[r2SCAN] Li2Cu2F7 (Cc): E_form = -2.24 eV per atom
[r²SCAN+rVV10] Tl2Ag3InTe4 (P21/m): E_form = -0.25 eV per atom
[BEEF-vdW] L12 Ni3Si: calculated density = 7.76 g/cm^3, density of states at the Fermi energy = 0.52 per eV per atom; vs expt.: density = 7.9 g/cm³ (cubic)
[r²SCAN0] LiPF6 (Fm-3m, #225): atomic volume = 11.7 Å³/atom
[PBE] Lu2TeO6 (P21212, #18): magnetization M = 0.00 Bohr magnetons per atom
[r²SCAN+U] MnMgCs2F6 (R3m, #160): maximum local moment m_max = 4.30 Bohr magnetons, saturation magnetic polarisation Js = 0.00 T, E(lowest non-FM order) − E(FM) = -13 meV per magnetic atom
[r2SCAN] TcV (Fd-3m, #227): calculated density = 8.95 g/cm^3, E_hull (compound itself excluded from the hull) = 174 meV/atom, atomization energy per atom = 5.74 eV per atom, density of states at the Fermi energy = 0.46 per eV per atom
[r²SCANh] BaHfB2O6 (R-3m, #166): theoretical smallest valence-to-conduction band separation at the same k-point = 5.84 eV, calculated density = 5.57 g/cm^3
[r2SCAN] Pd2Co2Re (P63/mmc, #194): calculated density = 12.79 g/cm^3, E_hull (compound itself excluded from the hull) = 91 meV/atom, atomization energy per atom = 4.98 eV per atom, density of states at the Fermi energy = 0.58 per eV per atom
[r²SCAN+rVV10] PbB2O3F2 (C2/m): magnetization M = 0.00 Bohr magnetons per atom
[r2SCAN] Ba2MgS2F2 (I-4m2): E_form = -2.83 eV per atom
[r2SCAN] Sn3Pb2Cs4 (P21, #4): atomic volume = 49.2 Å³/atom
[HSE06] Bi2ZnRa (I4/mmm, #139): theoretical VBM–CBM gap = 0.00 eV
[PBE] Sc2CuRbTe4 (Cmcm, #63): magnetization M = 0.00 Bohr magnetons per atom
[r2SCAN] Mn2MgSrGe2 (P4/nmm, #129): maximum local moment m_max = 3.81 Bohr magnetons, saturation magnetic polarisation Js = 0.00 T, Fermi-level spin polarization magnitude = 0.0 %, E(lowest non-FM order) − E(FM) = -215 meV per magnetic atom
[r2SCAN] YNbC2 (Pnma), no spin: atomic volume = 14.0 Å³/atom
[r2SCAN] CrZrB4 (Cmmm, #65): maximum local moment m_max = 1.30 Bohr magnetons, saturation magnetic polarisation Js = 0.00 T, Fermi-level spin polarization magnitude = 0.0 %, E(lowest non-FM order) − E(FM) = -27.1 meV per magnetic atom
[r²SCAN+U] NaMnCl3 (P6322): maximum local moment m_max = 4.54 Bohr magnetons, saturation magnetic polarisation Js = 0.00 T, E(lowest non-FM order) − E(FM) = -20 meV per magnetic atom
[PBEsol] Pd4Rb3F12 (P4/mmm, #123): calculated density = 5.12 g/cm^3, density of states at the Fermi energy = 0.17 per eV per atom
[r2SCAN] SnCsI3 (Cmcm, #63): magnetization M = 0.00 Bohr magnetons per atom
[r²SCANh] AgCuSiS3 (Cc): theoretical smallest valence-to-conduction band separation at the same k-point = 2.54 eV, calculated density = 4.26 g/cm^3
[r²SCAN+rVV10] Cu5Sr4O10 (P-1, #2): calculated density = 5.30 g/cm^3, E_hull (compound itself excluded from the hull) = 23 meV/atom, atomization energy per atom = 4.79 eV per atom
[PBE] LaBi2O4I (P4/mmm): E_form = -1.88 eV per atom
[PBE] Eu2Li2Te3 (R-3m, #166): atomic volume = 30.0 Å³/atom